{"compound": "GaB3N3As", "space_group": "Cm, no. 8", "method": "PBE+D3(BJ)", "mean spacing of the layers [Å]": 6.638}
{"compound": "Ga2TeSe", "space_group": "Cm, no. 8", "system": "two-dimensional crystal, 2 monolayers", "method": "PBE+D3(BJ)", "remark": "doubtful", "mean spacing of the layers [Å]": 5.703}
{"compound": "NbSnS4", "space_group": "P2/m, no. 10", "method": "PBE+D3(BJ)", "mean spacing of the layers [Å]": 5.593}
{"compound": "Sn2TeS2Se", "space_group": "Cm, no. 8", "method": "PBE+D3(BJ)", "mean spacing of the layers [Å]": 6.018}
{"compound": "Ta2Nb2SSe7", "space_group": "Cm, no. 8", "method": "PBE+D3(BJ)", "mean spacing of the layers [Å]": 6.286}
{"compound": "W3ReS6Se2", "space_group": "Cm, no. 8", "method": "PBE+D3(BJ)", "mean spacing of the layers [Å]": 6.156}
{"compound": "Mo2S2SeTe", "space_group": "Cm", "method": "PBE+D3(BJ)", "mean spacing of the layers [Å]": 6.274}
{"compound": "InSb2S4Cl", "space_group": "C2/m, no. 12", "method": "r2SCAN+D3(BJ)", "mean spacing of the layers [Å]": 5.715}